First-principles data

Compound; Symmetry; Theory; Result
Sb2Se2S; R3m; the study of doping limits (r²SCAN+rVV10, against HSE06's band edges); "p-type doping limit above the VBM 0.15 eV; n-type Fermi-level pinning position below the conduction band edge 0.37 eV"
MgHgSe2; I-42d; the study of doping limits (r²SCAN+rVV10, against HSE06's band edges); "p-type doping limit above the VBM 0.29 eV; n-type Fermi-level pinning position below the conduction band edge -0.203 eV"
Mg2HgCdSe4; P-4m2; the study of doping limits (r²SCAN+rVV10, against HSE06's band edges); "p-type doping limit above the VBM 0.08 eV; n-type Fermi-level pinning position below the conduction band edge -0.24 eV"
MgZnSeS; Pna21; the study of doping limits (r²SCAN+rVV10, against HSE06's band edges); "p-type doping limit above the VBM 0.00 eV; n-type Fermi-level pinning position below the conduction band edge 0.16 eV"
BaZn2O3; Cmc21; the study of doping limits (r²SCAN, against HSE06's band edges); "p-type doping limit above the VBM 0.43 eV; n-type Fermi-level pinning position below the conduction band edge 0.27 eV"
ZnIn2SnP4; I-4; the study of doping limits (r²SCAN, against HSE06's band edges); "p-type doping limit above the VBM 0.35 eV; n-type Fermi-level pinning position below the conduction band edge 0.13 eV; minimum of the electron and hole doping limits 0.13 eV"
In2SeS2; I41md; the study of doping limits (r²SCAN, against HSE06's band edges); p-type doping limit above the VBM 0.48 eV
MgAl2O4; P4122; the study of doping limits (r²SCAN, against HSE06's band edges); "p-type doping limit above the VBM 2.42 eV; n-type Fermi-level pinning position below the conduction band edge 1.22 eV"
Hg3SeS2; C2; the study of doping limits (r²SCAN+rVV10, against HSE06's band edges); "p-type doping limit above the VBM -0.07 eV; n-type Fermi-level pinning position below the conduction band edge 0.073 eV"
Ag2SnSeS2; Cmc21; the study of doping limits (r²SCAN, against HSE06's band edges); p-type doping limit above the VBM 0.02 eV
AgZnGaS3; C2221; the study of doping limits (r²SCAN, against HSE06's band edges); "p-type doping limit above the VBM 0.41 eV; n-type Fermi-level pinning position below the conduction band edge 0.74 eV; max(n-type doping limit below CBM, p-type doping limit above VBM) 0.74 eV"
chalcopyrite InGaP2; I-42d; the study of doping limits (r²SCAN, against HSE06's band edges); "p-type doping limit above the VBM -0.47 eV; n-type Fermi-level pinning position below the conduction band edge -0.33 eV; max(n-type doping limit below CBM, p-type doping limit above VBM) -0.33 eV"
hexagonal YGaO3; P63cm; the study of doping limits (r²SCAN, against HSE06's band edges); p-type doping limit above the VBM 1.71 eV
Ba3Rh(CN)3; P63/m; the study of doping limits (r²SCAN+rVV10, against HSE06's band edges); p-type doping limit above the VBM -0.19 eV
CuBe2GaTe4; I-4; the study of doping limits (r²SCAN, against HSE06's band edges); "p-type doping limit above the VBM 0.05 eV; n-type Fermi-level pinning position below the conduction band edge 0.64 eV; max(n-type doping limit below CBM, p-type doping limit above VBM) 0.64 eV"
In2AlN3; I-4m2; the study of doping limits (r²SCAN+rVV10, against HSE06's band edges); "p-type doping limit above the VBM 0.55 eV; n-type Fermi-level pinning position below the conduction band edge -1.73 eV"